At the r2SCAN+rVV10 level, the reaction Mo(PhEt)2 → C16H19Mo* + H* (by C-H scission, on the surface's metal atoms; Mo(PhEt)2 = bis(ethylbenzene)molybdenum) at a full inhibitor layer of pyridine (bound by pyridine → C5H4N* + ½ H2; 4.5 per nm²), less one molecule per cell, on pristine (100) surface of TiN (1.78 nm² surface unit cell) (remark: an unconfirmed saddle) shows a q_B(reacting C, TS) from Bader charge analysis of -0.33 e and a q_B(reacting H, TS) from Bader charge analysis of 0.22 e.
According to HSE06 ΔSCF on r2SCAN+rVV10 geometries, a C atom (in C12H31N4W; bonded to 3 H and N; C-N 1.47 Å; one of 2 alike) of reacted W(NtBu)2(NMe2)2 (turned into C12H31N4W (with H from the slab, on O)) on (0001) face of low quartz (α-SiO2), terminated by geminal silanols at 9.7 per nm² (adsorbate coverage of 0.70 per nm²) (remark: not checked against measurements; other products may be lower) has a core-level C 1s binding-energy shift (relative to C bonded to 3 H and N in gaseous W(NtBu)2(NMe2)2) of 0.32 eV.
According to a mean-field microkinetic model on optB88-vdW//rev-vdW-DF2 (worse than guessing on published processes), thermal ALD of Ru on Ru(0001) from Ru(EtCp)2, then NH3, then H2 (doses: 10 Pa for 2 s then 100 Pa for 10 s then 100 Pa for 10 s, with 5 s purges) (remark: this model missed its lab check; the model has no sink for the precursor's carbon, so any that stays limits growth; self-limited growth, with solid C favoured) has a net areal density of Ru atoms added per cycle at 400 °C of 0.73 atoms/nm².
According to scalar-relativistic MP2, a neutral Se atom interacting with a neutral Cd atom in vacuum (lowest state found, impact parameter b = 0, vs. E_cm) (remark: not checked against measurements) has a classical turning point at 1 eV of 1.925 Å, a classical turning point at 3 eV of 1.812 Å, a classical turning point at 10 eV of 1.614 Å, a classical turning point at 30 eV of 1.387 Å, a classical turning point at 100 eV of 1.124 Å and a classical turning point at 300 eV of 0.898 Å.
At the rev-vdW-DF2 level, an adlayer of OH on Si-terminated hexagonal MoSi2(10-11) (1.07 nm² cell) (remark: not checked against measurements) shows an average formation energy per adsorbate at a coverage of 0.9 nm⁻², relative to gas-phase H2O and H2 of -1.15 eV and an average formation energy per adsorbate at a coverage of 9.4 nm⁻², relative to gas-phase H2O and H2 of -1.06 eV.
At the r²SCAN level, an O atom (bonded to 1 In, 1 Ga and 2 Zn; 2.74 Å from the defect) at interstitial H (charge -1; as H on metal; nearest metals Zn at 1.7 Å, Zn at 1.8 Å, In at 2.2 Å, Zn at 2.5 Å and In at 3.2 Å) in amorphous InGaZnO4 (a-InGaZnO4) (remark: such values missed their lab check; a learned potential made the glass; usually not the lowest form at this charge) shows a ¹⁷O quadrupolar coupling constant C_Q of -2.13 MHz and an asymmetry parameter η of the electric field gradient tensor of 0.81.
At the r²SCAN level, TiFe in Pm-3m shows a length of lattice vector a of 2.938 Å. As measured, TiFe (Pm-3m) has a = 2.978 Å (bcc, 298 K).
According to HSE06 ΔSCF, a C atom (bonded to 1 O at 1.47 Å and 3 Si at 1.87 to 1.92 Å; 0.8 Å into the 4H-SiC from the interface at the C face (000-1) of 4H-SiC) in a stack of SiO2/4H-SiC (polar faces, model 4) (remark: atoms' shifts narrowly missed their lab check; one small model of the interface) has a C 1s chemical shift from the average binding energy in the bulk-like region of the 4H-SiC of 1.78 eV.
At the r²SCAN level, an In atom (with a share of the trapped electrons; neighbours O at 2.13, 2.23, 2.25 and 2.27 Å; nearest metal Zn at 2.78 Å; 1.54 Å from the defect) at an O vacancy holding one H (charge -1; as H on metal; the missing O was bonded to 2 In and 2 Ga; nearest metals In at 1.5 Å, Zn at 1.7 Å, In at 2.3 Å, Ga at 2.8 Å and Ga at 3.7 Å) in amorphous In-Ga-Zn-O (In:Ga:Zn = 4:2:3) (remark: a learned potential made the glass; metals trap two of the electrons, and in HSE06 such forms are almost never as stable as charge +1) shows a number of s electrons gained within the atom's sphere on introducing the defect of 0.10.
At the r2SCAN+rVV10 level, h-BN-like Al0.75Sc0.25N with 8.33% Ga substitution on the cation sublattice, layers constrained to be planar (+3% biaxial strain relative to the wurtzite phase's (0001) plane, one Al32Sc12Ga4N48 SQS cell) (remark: not checked against measurements) shows an energy referenced to the wurtzite film of 126.2 meV per formula unit.
At the optB88-vdW//rev-vdW-DF2 level, the reaction Al(CH3)(Cp)* → Al(CH3)* + (Cp)* on Al/Ir-terminated IrAl(110) (remark: the same calculation in rev-vdW-DF2 missed its lab check) shows an E_a from the adsorbed reactant of 0.36 eV.
At the PBE0-D3(BJ)//ωB97X-D3(BJ) level, the gas-phase reaction Hf(CH3O)3Cp + SiH3NHSiH3 → Hf(N(SiH3)2)(CH3O)2Cp + CH3OH (second reactant: a molecular model of an imide bridge; surface modeled: silicon nitride) (remark: not checked against measurements) shows a H(products) − H(reactants) at 298 K of 32.3 kJ/mol.
According to scalar-relativistic Hartree-Fock, a neutral He atom interacting with a neutral Y atom in vacuum (lowest state found, impact parameter b = 0, vs. E_cm) (remark: not checked against measurements) has a classical turning point at 1000 eV of 0.2527 Å and a classical turning point at 3000 eV of 0.143 Å.
According to HSE06, the point defect Va_Hf in zircon-type hafnium silicate (spin state with total moment 1 μB for defect charge +1 and 0 μB for defect charge 0) (remark: such energies were too low in their lab check) has a vertical emission energy for recombination of a conduction band electron with the defect in charge state +1 of 4.76 eV and a vertical photoionisation energy for hole release from charge state +1 of 2.48 eV.
According to r2SCAN + transition-state theory, oxygen vacancy in amorphous mixed In–Zn oxide, metal ratio In:Zn = 1:5 (site mean) (remark: a learned potential made the glass; not checked against measurements) has a lg(k/s⁻¹) of lowest-barrier vacancy hopping at 100 °C in charge state +2 of 4.5, a lg(k/s⁻¹) of lowest-barrier vacancy hopping at 250 °C in charge state +2 of 6.9 and a lg(k/s⁻¹) of lowest-barrier vacancy hopping at 400 °C in charge state +2 of 8.3.
At the HISS level, a regular O atom near the interface of amorphous Al2O3 on β-Ga2O3(-201) (5.0 Å into the amorphous Al2O3 from interface 1, total charge +1, reaction: O-H → H on another O, sought towards the channel's middle) (remark: one path at one site in one model; not checked against measurements) shows an activation barrier in the forward direction of 0.98 eV.
According to RPBE//rev-vdW-DF2, CH2CNH_ad → CH2CN_ad + H_ad on IrSi (011) (Si-terminated, axes b < a < c) has an E_a from the adsorbed reactant of 1.70 eV and an apparent activation barrier, referenced to the gas-phase reactant of 0.06 eV.
At the rev-vdW-DF2 level, Al_5 on bare Ge(100)-p(2×2) with tilted (buckled) dimers (most stable configuration found, no reaction with the surface) (remark: the same calculation in r2SCAN+rVV10 missed its lab check; a much lower form may have been missed; rests on an intact structure that is metastable against reacting with the surface; the flat form isn't level) shows an energy gain per atom on clustering of isolated adatoms (positive if clustering is favorable) of 0.57 eV, a per-atom energy with the bulk metal as zero of 0.15 eV, an E_b/n relative to isolated gas-phase atoms (positive = bound) of 3.20 eV and a dissociation energy into adsorbed 3-atom and 2-atom clusters of -0.01 eV.
At the a collision-limit estimate on CCSD(T)//PBE0-D3(BJ) with Lindemann falloff level, the gas-phase reaction AlCl3 → AlCl2 + Cl (remark: not checked against measurements) shows a log10 of the upper-bound rate coefficient in s⁻¹ (300 °C, 100 Pa N2 buffer gas) of -29.6.
According to HSE06 (relaxed in HSE06), interstitial hydrogen in amorphous indium gallium oxide (In:Ga = 2:1) (180-atom supercell, sample 5, E_F at the CBM, referenced to ½H2) (remark: a learned potential made the glass; not checked against measurements) has a lowest defect formation energy over all sites, charge state +1 of -1.07 eV and a formation energy E_f at the most favorable site for charge -1, with the -1 state restricted to the hydride of 0.96 eV.
At the HSE06 level, the Va_Al-N_O complex in alpha-aluminum oxide in R-3c, no. 167 (charge -3, spin 1/2, about C1 symmetry, nucleus: N with 3 Al at 1.82 to 1.89 Å, part of the defect and with the most spin) shows a ¹⁴N A-tensor eigenvalue of smallest magnitude of -17.0 MHz, a ¹⁴N HFC principal value A_ii (second largest in magnitude) of -17.3 MHz, a largest-magnitude principal value of the ¹⁴N hyperfine tensor of 103 MHz and a part of the ¹⁴N hyperfine constant a_iso due to core-electron spin polarization of -39.1 MHz.
According to r2SCAN+rVV10//rev-vdW-DF2, CH3N(CH3)CH2CHN(CH3)CH3 adsorbed on Ni-terminated δ-Ni2Si(100) (axes b < a < c) (remark: the same calculation in rev-vdW-DF2 missed its lab check) has an energy of formation from CH4(g), NH3(g) and H2(g) of 4.37 eV.
According to harmonic transition-state theory on optB88-vdW//rev-vdW-DF2, the reaction RhF6* + Si* → RhF5* + SiF* on Rh(111) (remark: the same calculation in rev-vdW-DF2 missed its lab check on barriers) has a log10 of the site-normalized forward rate constant in s⁻¹ at unit coverages, 200 °C of 13.0, a log10 of the site-normalized forward rate constant in s⁻¹ at unit coverages, 300 °C of 13.1, a log10 of the site-normalized forward rate constant in s⁻¹ at unit coverages, 400 °C of 13.0 and a log₁₀(k_−1/s⁻¹), reverse step, per site with θ = 1 for each reacting adsorbate, T = 300 °C of -12.2.
At the r²SCAN level, an In atom (bonded to 5 O; 3.58 Å from the defect) at an O vacancy (charge 0; the missing O was bonded to 3 Ga; nearest metals Ga at 1.5 Å, Ga at 1.7 Å, Ga at 2.5 Å, In at 3.0 Å and Ga at 3.3 Å) in amorphous In-Ga oxide (In:Ga = 1:1) (remark: not checked against measurements; a learned potential made the glass; with the core hole its sign may differ) shows a ΔE_B(In 1s, initial state) with respect to the pristine-film In average of 0.01 eV and an initial-state indium 1s core-electron binding energy minus that of the same atom without the defect of -0.07 eV.